DFT results

crystal; symmetry; case; method; result
BeHg₂Se₅Zn₂; I-4m2; [100] axis strained uniaxially by +2.4%; r2SCAN meta-GGA; "strain energy Es 2.779 meV/atom; uniaxial stress σ (positive in tension) 1.534 GPa"
BiBrSe; P2₁/m; shear strain of +2.25% between the [010] and [100] directions; DFT-LDA; "strain energy Es 0.348 meV/atom; shear stress 0.162 GPa"
ordered Sc₀.₆Al₀.₄N; R-3m; ε_biax = +3% in the (0001) plane, all other strains zero; r2SCAN-L; "strain energy Es 29.72 meV/atom; mean in-plane stress (negative in compression) 15.53 GPa"
CuF₃; R-3c; biaxially strained by +2.4% in the (10-10) plane; DFT (PBEsol); "strain energy Es 4.383 meV/atom; mean in-plane stress (negative in compression) 2.380 GPa"
AlIn₃NP₃; Cm; shear strain of +3.6% between the [100] and [010] directions; DFT (PBEsol); "strain energy Es 2.482 meV/atom; shear stress 1.049 GPa"
InGa3P3As; R3m; -1.5% biaxial strain in the (0001) plane, other dimensions held; DFT (PBEsol); "strain energy Es 5.782 meV/atom; mean in-plane stress (negative in compression) -2.905 GPa"
Ca₂F₂S; P-3m1; shear strain of +4.5% between the [0001] and [1-100] directions; r2SCAN meta-GGA; "strain energy Es 5.538 meV/atom; shear stress 2.267 GPa"
AsCa₄OSb; I4mm; ε_biax = +1.6% in the (100) plane, all other strains zero; r2SCAN meta-GGA; "strain energy Es 4.863 meV/atom; mean in-plane stress (negative in compression) 1.923 GPa"
Al₃CuP₂Se₂; P-4m2; biaxially strained by +2% in the (001) plane; r2SCAN meta-GGA; "strain energy Es 5.760 meV/atom; mean in-plane stress (negative in compression) 2.153 GPa"
ZrAuGa; F-43m; -0.75% uniaxial strain along [001]; SevenNet-l3i5 (machine-learned potential); "strain energy Es 0.258 meV/atom; uniaxial stress σ (positive in tension) -0.519 GPa"
TlAuI2; C2/m; -0.5% uniaxial strain along [001]; SCAN+rVV10; "strain energy Es -0.183 meV/atom; uniaxial stress σ (positive in tension) 0.134 GPa"
Ti2VMoN2; Imm2; -3% uniaxial strain along [001], other dimensions held; MACE-MPA-0 (machine-learned potential); "strain energy Es 7.284 meV/atom; uniaxial stress σ (positive in tension) -6.606 GPa"
Ba₂BiO₆Ta; C2/m; biaxially strained by +3% in the (100) plane; DFT-LDA; "strain energy Es 24.54 meV/atom; mean in-plane stress (negative in compression) 8.137 GPa"
antiperovskite OSnSr₃; Pm-3m; biaxially strained by -1.2% in the (001) plane; DFT (PBEsol); "strain energy Es 2.689 meV/atom; mean in-plane stress (negative in compression) -1.402 GPa"
ordered In₀.₆Al₀.₄P₀.₈Sb₀.₂; R3m; ε_biax = +4.5% in the (0001) plane, all other strains zero; GFN1-xTB (tight binding); "strain energy Es 40.49 meV/atom; mean in-plane stress (negative in compression) 5.283 GPa"
ordered CuAlS₁.₅Te₀.₅; C2; biaxially strained by +2.25% in the (100) plane; r2SCAN meta-GGA; "strain energy Es 5.426 meV/atom; mean in-plane stress (negative in compression) 1.841 GPa"